1. PtS₂, neutral S_Pt in a sheet, platinum-rich, 36 atoms/cell: DFT-PBE defect formation enthalpy ΔH_f 3.25 eV
2. MoCo3 [Pm-3m], (111) surface, 6.1 Å film: DFT-PBEsol near-Fermi-level density of states (DOS, window half-width ≈ 0.2 eV) 1.345 states/eV per atom, degree of spin polarisation around E_F -30.75 %, maximum local spin moment 0.652 μ_B
3. α-quartz GeO₂: GW (G₀W₀@PBEsol) calculated electronic band gap 5.71 eV; vs experiment: band gap 6.6 eV (hexagonal, quartz type)
4. Hf₂ZrTa₃N₆ [P3m1], neutral Hf_Ta (site 1 of 3), 48-atom simulation cell, with respect to the elemental phases: PET-MAD-S 1.6 (machine-learned potential) defect formation enthalpy ΔH_f -1.16 eV
5. HfZr3O8 [Immm], V substituting for Zr (site 1 of 2), 1 in 6: vdW-DF-cx (remark: doubtful: it includes the strain energy of another functional's geometry) substitution energy 4.02 eV
6. corundum-type V2O3 [R-3c]: DFT-PBE (remark: doubtful) near-Fermi-level density of states (DOS, window half-width ≈ 0.2 eV) 0.319 states/eV per atom, degree of spin polarisation around E_F 41.68 %
7. ZrTiW₂N₂ [Amm2]: DFT-PBE (remark: doubtful: the cell's symmetry or starting geometry may have kept it from a lower structure) average nearest-neighbor distance 2.065 Å, shortest interatomic distance d_min 2.026 Å
8. (100) B₃Sb₂As surface [Imm2], 7.2 Å thick film: PET-OMat-S (machine-learned potential) surface formation energy 1.25 J m-2